Computed values

1. Fe₃Li₂O₈Te in P6₃mc, +4.5% biaxial strain in the (0001) plane: r2SCAN meta-GGA (remark: doubtful: so small a gap may close between the k-points) computed energy gap 0.0 eV
2. Au₂Cl₃I₃K₂ in Fmm2: HSE06@PBE computed energy gap 0.9 eV